DFT results

With LDA, we obtain for the (110) surface of BaSrMgAs2 in Cmc21 (13.1 Å film) an electron affinity of 2.32 eV.